Task: estimate the r2SCAN result for monoclinic Pb₂MgGeSe₂S₂ in C2 (remark: doubtful: the cell and its end members may not have kept one structure).
Answer: mixing energy relative to Pb₂MgGeS₄ and Pb₂MgGeSe₄ in the Pmm2 structure 4.949 meV atom⁻¹